Compound & Space group & System & Functional & Remark & Result \\
\hline
TaC & Fm-3m & palladium replacing carbon & RPBE on r²SCAN geometries & not checked against measurements & defect formation energy of dissolved Pd, carbon chemical potential from diamond, Pd from its bulk 3.93 eV \\
Si & - & arsenic-chlorine pair (As(Si)–Cl(i)), net magnetization 1 μB (q = +1), 0 μB (q = 0), metastable geometry for q = +1 & HISS & it has rearranged away from the named sites; one charge is never the lowest (negative U) & mass-weighted atomic displacement between the relaxed +1 and 0 charge states 3.06 amu^½ Å; maximum atomic displacement between charge states +1 and 0 0.30 Å \\
polar orthorhombic (Pca21) HfO2 with Y on 3.12% of the cation sites and P on 3.12% of the cation sites & - & zero external stress, random alloy modelled by one Hf30YPO64 SQS & HSE06 on r²SCAN+rVV10 geometries & not checked against measurements & calculated bandgap energy (counting any defect levels) 5.89 eV \\
clean rhodium (111) surface & - & ordered monolayer of the carboxylic acid C13H23F3O2 (R-COOH → RCOO* + ½ H2, R = 12,12,12-trifluorododecyl), packing density 4.6 molecules/nm², 2 per supercell & rev-vdW-DF2 & not checked against measurements & energy change per molecule on reaction of the gas with the uncoated surface (negative if energy is released) -1.78 eV; area-normalized reaction energy with respect to the uncoated substrate and the vapor (negative values favorable) -8.2 eV/nm²; substrate workfunction (WF) before SAM deposition 5.46 eV \\
surface step Al(C2H5)3(ads) → Al(C2H5)2(ads) + C2H5(ads) on Al/Ni-terminated NiAl(110) with a preadsorbed iPr-amd coverage of 1.2 nm⁻² & - & 1.64 nm² cell, iPr-amd: N,N'-diisopropylacetamidinate & harmonic transition-state theory on optB88-vdW//rev-vdW-DF2 & the same calculation in rev-vdW-DF2 missed its lab check on clean surfaces' barriers; an earlier saddle may be higher; may be too fast, as any rise to the separated fragments isn't counted & log10 of the probability of reaction per impinging gas molecule at 300 °C, provided the layer does not block it -4.2 \\
reaction Ir(C2H4)2(Cp)* → Ir(C2H4)(Cp)* + C2H4* on Si-terminated IrSi(011) (axes b < a < c) & - & - & harmonic transition-state theory on r²SCAN+rVV10//rev-vdW-DF2 & the same calculation in rev-vdW-DF2 missed its lab check on barriers; the saddle has no imaginary mode on a rigid slab & log10 of the rate constant of the forward reaction in s⁻¹ at 200 °C 6.4; log10 of the rate constant of the forward reaction in s⁻¹ at 300 °C 8.0; log10 of the rate constant of the forward reaction in s⁻¹ at 400 °C 9.2; 300 °C reverse rate constant per site at unit coverages, log10(k/s⁻¹) -3.3; reactive sticking coefficient at 300 °C (log10) 0.0 \\
Ge(100)-(2×1), with one H on each dimer atom & - & etch step (*Ge)Ge(OH)3 + HF(g) → *GeH + GeF(OH)3(g) (HF breaking the last Ge-Ge back bond; once the site has reacted with 2 H2O), 1.28 nm² cell & r²SCAN+rVV10 & - & change in outward dipole moment per cell from the initial surface to the transition state -0.29 e Å; charge q on the reacting F at the TS geometry by Hirshfeld partitioning -0.23 e; charge q on the reacting H at the TS geometry by Hirshfeld partitioning 0.00 e \\
bare InP (110) substrate & - & surface In atom (bonded to 3 P, and to O of the adsorbate; 2.5 Å below the adsorbate-free surface's top heavy atom) beside intact adsorbed O2, adsorption density 0.68 nm⁻² & PBEsol ΔSCF on r²SCAN+rVV10 geometries & its lab check passed, but had no case like this; a bond of the surface opens & In 3d5/2 BE shift from the substrate signal 0.13 eV \\
short-circuited Pt(111)/wurtzite AlN(0001)/Pt(111) capacitor & - & 8 cation planes thick, fcc Pt strained to fit the film, abrupt single-domain model, with 1/3 H added for each outermost cation at its top interface, polarized away from the top interface & TASK on r²SCAN+rVV10 geometries & not checked against measurements; an electrode reconstructed & out-of-plane internal field E_int in the film (positive if parallel to the polarization) 0.9 MV/cm \\
alpha-Al2O3 & - & nitrogen-zinc pair (N(O)–Zn(Al)), charge +1, spin 1/2, about C1 symmetry, nucleus: N with 1 O at 1.42 Å, 2 Al at 1.94 to 2.03 Å and 1 Zn at 2.22 Å, part of the defect and with the most spin & PBEsol on HSE06 geometries & this charge is never the stable one & a_iso(¹⁴N) 18.9 MHz; axial part b of the ¹⁴N hyperfine interaction (A∥ = a_iso + 2b) 33.0 MHz; ¹⁴N NQCC -6.86 MHz; N↑ − N↓ in the atom's Voronoi cell 0.615 electrons \\
clean ruthenium (0001) surface & - & ordered monolayer of the amine C18H39N (R-NH2 → RNH2*, R = octadecyl), packing density 5.29 molecules/nm², 1 per supercell & rev-vdW-DF2 & this kind of calculation missed its lab check; such tilts were far too large & off-normal tilt of the molecular chains 2 ° \\
amorphous In-Ga-O with In:Ga = 1:5 & - & O atom (bonded to 1 In and 3 Ga; to 3 Ga without the defect; 2.55 Å from the defect) at an O vacancy holding two H (charge 0; as two H on metals; the missing O was bonded to 1 In and 2 Ga; nearest metals Ga at 2.0 Å, In at 2.0 Å, Ga at 2.4 Å, Ga at 3.0 Å and Ga at 3.2 Å) & LAK on r²SCAN geometries & such values missed their lab check; a learned potential made the glass & ¹⁷O C_Q 1.74 MHz \\
ZnSe (F-43m) with As on 3.12% of the Se sites (6.9×10²⁰ cm⁻³) & - & periodic array of neutral dopants, at the undoped r2SCAN lattice & DFT (r2SCAN) & not checked against measurements & ⟨Δa/a⟩ expected on full cell relaxation -0.014 %; linear lattice strain per unit dopant concentration -0.20 Å^3; calculated bandgap shift caused solely by the dopants' lattice strain 0.002 eV \\
bare monoclinic ZrO2(-111) & - & etch step *ZrF + HF(g) → *ZrF-F + H (on 1 O), where F is shared with Zr (HF splitting its H-F bond; once the site has reacted with 1 HF), 1.33 nm² cell & HSE06-D3(BJ)//r²SCAN+rVV10 & not checked against measurements & pre-reaction adsorption energy, negative for a bound state -1.11 eV; reaction energy with the separated reactants as the zero of energy -1.38 eV \\
amorphous Ga-Zn-O with Ga:Zn = 1:5 & - & O atom (neighbours Ga at 1.87 Å (which has 4 O), Zn at 1.96 Å (4 O), Zn at 1.99 Å (4 O), Ga at 2.21 Å (5 O)), pristine, quenched model 6, 1 eV broadening, energies calibrated against the measured ZnO peak & LAK with a full core hole on r²SCAN geometries & such values missed their lab check; a learned potential made the glass & O K-edge absorption onset at a cross section of 0.25 Mb 532.33 eV; intensity-weighted mean energy of the O K-edge absorption (528–548 eV) 538.55 eV; O K-edge NEXAFS peak position (1st of 3) 535.6 eV; O K-edge absorption peak energy (2nd of 3 peaks) 540.8 eV; energy of the 3rd of 3 peaks in the O K-edge XAS spectrum 546.4 eV \\
AlN & - & titanium replacing aluminum, N↑ − N↓ equivalent to 1 μB at q = 0 and 2 μB at q = -1 & HISS & such barriers missed their lab check, and real ones can be far lower & classical thermal barrier for electron capture from the 1D configuration-coordinate model, starting charge state 0 0.06 eV; Marcus activation energy for electron capture by the defect in charge state 0 0.05 eV \\
Pca2₁ HfO2 with 12.5% Ce on the cation sites & - & in-plane lattice fixed to the polar phase's (001) plane at 0% biaxial strain, most stable orientation of this phase, one Hf28Ce4O64 special quasirandom structure & DFT-LDA & not checked against measurements & energy referenced to the polar Pca21 film 0.0 meV per formula unit \\
the reaction 6 Al(C2H5)3(g) + 1/2 [ScBr3]2(g) → Al3Sc(s) + 3 Al(C2H5)2Br(g) + 6 C2H4(g) + 6 C2H6(g) & - & - & CCSD(T) with measured sublimation enthalpies and rev-vdW-DF2's formation energy of the solid & - & enthalpy of reaction at 298 K 0.33 eV \\
(101) surface of α-cristobalite SiO2 with a single-silanol density of 4.9 nm⁻² & - & O atom (bonded to C and Nb; one of 5 alike) of intact adsorbed Nb(OEt)5, adsorption density 0.61 nm⁻² & HSE06 ΔSCF on r²SCAN+rVV10 geometries & not checked against measurements & core-level O 1s binding-energy shift (relative to O bonded to C and Nb in gaseous Nb(OEt)5) -0.22 eV \\
atomic I on Me-amd/Ir(111) (2.5 Me-amd per nm²) & - & 1.61 nm² cell, Me-amd: N,N'-dimethylacetamidinate & RPBE//rev-vdW-DF2 & the same calculation in rev-vdW-DF2 missed its lab check on clean surfaces; the clean surface's cell may differ in width & adsorption energy penalty vs. the clean surface (positive = weaker binding) 0.22 eV \\
zinc-blende GaAs & F-43m & Au on Ga's site, charge +1, spin 3/2, about C3v symmetry, nucleus: As with 4 Ga at 2.45 to 2.46 Å, 6.17 Å from the atom with the most spin, mean of 3 alike & hybrid DFT (HSE06) & the ground state is unsure; the isotropic part lacks core polarization; in a test radical the isotropic part was over 25% off the all-electron value & Fermi contact hyperfine constant of ⁷⁵As 9.01 MHz; axial hyperfine interaction parameter b for ⁷⁵As (where A∥ = a + 2b) 4.91 MHz \\
SiO2 layer on the (001) surface of silicon & - & O atom (bonded to 1 H at 1.00 Å and 1 Si at 1.59 Å with an angle of 117°; 3.3 Å from the defect's centre; 4.0 Å into the amorphous SiO2 from the interface) at a Si dangling bond (backed by three O) with added S (charge -1; 2.9 Å into the amorphous SiO2 from the interface) in a stack & hybrid DFT (HSE06) & one small model of the interface & net charge on O from ground-state IAO population analysis -0.87 e \\
bare tetragonal SrTiO3(001), SrO-ended & - & ordered monolayer of the carboxylic acid C11H5F17O2 (R-COOH → RCOO* + H*, R = 1H,1H,2H,2H-perfluorodecyl, H* on a surface anion), packing density 3.3 molecules/nm², 1 per supercell & rev-vdW-DF2 & this kind of calculation missed its lab check; such tilts were far too large & off-normal tilt of the molecular chains 40 ° \\
oxygen vacancy with 2 incorporated hydrogen atoms near the interface of amorphous HfO2 on amorphous SiO2 & - & depth in a-HfO2 = 5.5 Å, relative to interface 1 & hybrid DFT (HSE06) & one site in one model; the passivant doesn't stay bonded at the defect; this method missed its lab check & Fermi-contact term A_iso for Hf-177, atom of highest spin density, q = +3 276.8 MHz \\
O-transfer step from adsorbed CH2CCH2O to the Co(0001) surface, CH2CCH2O* → CH2CCH2* + O* & - & - & r²SCAN+rVV10//rev-vdW-DF2 & the same calculation in rev-vdW-DF2 missed its lab check & activation energy (E_a) relative to the adsorbed reactant state 0.49 eV \\
H/GaN(10-10) with 6.1 H atoms nm⁻² adsorbed on the originally clean surface & - & removal of one surface atom as NH3(g), surface area of 0.99 nm² per cell & RPBE//r²SCAN+rVV10 & not checked against measurements; an upper bound & ΔE_removal at the most favorable site found, with any ligands drawn from the surface 2.44 eV \\
amorphous Si2N2O with 1.7 NH2, 3.4 OH and 3.4 NH per nm², after adsorbing 5.1 HF per nm² & - & removal of one surface atom as H2O(g), 1.18 nm² cell & RPBE//r²SCAN+rVV10 & not checked against measurements; a rebuilt layer, which a real surface needn't reach; an upper bound; one patch of a glass that a learned potential made; the starting surface has a lower form & ΔE_removal at the most favorable site found, with any ligands drawn from the surface 0.79 eV \\
a-In–Ga–Zn–O with cation ratio In:Ga:Zn = 1:4:1 & - & Ga atom (with a share of the trapped electrons; neighbours O at 1.96, 1.96 and 1.96 Å; nearest metal In at 2.67 Å; 1.53 Å from the defect) at an O vacancy with one H 2.0 Å away (charge -1; as H on metal; the missing O was bonded to 1 In and 2 Ga; the metals nearest to the vacant site are Ga at 1.5 Å, In at 1.6 Å, Ga at 2.3 Å, Ga at 3.3 Å and Zn at 3.6 Å) & HSE06 ΔSCF on r²SCAN geometries & not checked against measurements; a learned potential made the glass; metals trap two of the electrons, and in HSE06 such forms are almost never as stable as charge +1; without the cell's charged background, about 0.2 eV higher per unit of positive charge & core-electron binding energy shift ΔCEBE of Ga 2p from the Ga mean in the defect-free film 0.20 eV \\
zinc-blende SiGe & F-43m & interstitial H next to interstitial O, an ordered alloy, net spin 1 μB at charge 0 and 0 μB at charge -1 & hybrid DFT (HSE06) & one charge is never the lowest (negative U); the carrier changes its orbital on the way; such barriers missed their lab check, and real ones can be far lower & classical thermal barrier for electron capture from the 1D configuration-coordinate model, starting charge state 0 0.02 eV; Marcus activation energy for electron capture by the defect in charge state 0 0.03 eV; Marcus activation energy for hole capture by the defect in charge state -1 0.00 eV \\
amorphous Ga-Zn-O with Ga:Zn = 1:2 & - & Zn atom (bonded to 4 O; 3.44 Å from the defect) at an O vacancy holding one H (charge +1; as H on metal; the missing O was bonded to 4 Zn; nearest metals Zn at 1.7 Å, Zn at 1.9 Å, Zn at 2.1 Å, Zn at 2.4 Å and Zn at 3.4 Å) & DFT (r2SCAN) & not checked against measurements; a learned potential made the glass; without the cell's charged background, about 0.2 eV higher per unit of positive charge; with the core hole its sign may differ & initial-state chemical shift of the Zn 1s binding energy from its mean in the defect-free film 0.34 eV; ΔE_B(Zn 1s, initial state) with respect to the same site in the defect-free cell 0.43 eV \\
Si3N4 layer on the (111) surface of silicon & - & N atom (bonded to 1 H at 1.01 Å and 2 Si at 1.76 to 1.77 Å; 2.4 Å from the defect's centre; 1.2 Å into the amorphous Si3N4 from the interface) at an N vacancy (charge -1; 2.2 Å into the amorphous Si3N4 from the interface) in a stack & r²SCAN ΔSCF on HSE06 geometries & atoms' shifts narrowly missed their lab check; one small model of the interface & E_B − ⟨E_B⟩ for N 1s (average taken inside the amorphous Si3N4 without the defect) 0.07 eV \\
Sr-site co-substituted SrHfO3 perovskite (1 La + 1 Li, 8-f.u. cell) & - & most favorable arrangement found, cell and ions relaxed, space group Pm, pseudo-cubic axes with a ≤ b ≤ c, monodomain fixed-strain response at 0 K & DFT-LDA & the same calculation in r2SCAN+rVV10 missed its lab check & mean static relative permittivity 27.4; static k-value in the a direction 31.2; static dielectric constant along b 25.9; static dielectric constant along c 25.0 \\